Simulation summary

crystal & symmetry & case & functional & remark & result \\
\hline
the reaction CH3OH* → CH3O* + H* on Ir(211) precovered with 1.6 (Cp) per nm² & - & 1.82 nm² cell & harmonic transition-state theory on RPBE//rev-vdW-DF2 & any barrier to entering the layer is left out & log10 of the reactive sticking coefficient at 300 °C, neglecting site blocking by the layer -6.3 \\
bare amorphous Al2O3 & - & surface Al atom (bonded to 5 O; 3.0 Å below the adsorbate-free surface's top heavy atom) beside reacted ZnEt2 (split into C2H5Zn (on O) and C2H5 (on Al)), coverage 0.90 per nm² & HSE06 ΔSCF on r2SCAN+rVV10 geometries & its lab check passed, but had no case like this; one small patch, and a learned potential made the glass; its calibration, in a metal, may not carry over; other products may be lower & Al 2p3/2 core ionization energy (relative to the vacuum level of the surface with no adsorbate, calibrated using one experimental peak) 80.00 eV \\
calcium difluoride (CaF₂) & Fm3̄m, no. 225 & Er incorporated on the Ca sublattice (Er_Ca) & DD-RSH-CAM & a lower state may be missing; this method missed its lab check on levels & full width at half maximum of the emission band at 300 K for hole capture at charge 0 0.84 eV \\
disilicon dinitride oxide (Si₂N₂O) & Cmc2₁, no. 36 & complex formed by B incorporated on the Si sublattice and P incorporated on the Si sublattice (B_Si–P_Si), charge -1, spin 1/2, about C1 symmetry, nucleus: Si with 1 O at 1.63 Å and 3 N at 1.71 to 1.74 Å, 3.16 Å from the atom with the most spin & r2SCAN on HSE06 geometries & this charge is never the stable one; the isotropic part lacks core polarization & ²⁹Si isotropic hf coupling (A_xx + A_yy + A_zz)/3 -64.2 MHz; anisotropic ²⁹Si hyperfine constant b (A∥ = a + 2b) -3.65 MHz \\